With DFT (LDA), we obtain for the (110) surface of L10 MnGa [P4/mmm] (5.6 Å film) a WF of 4.70 eV.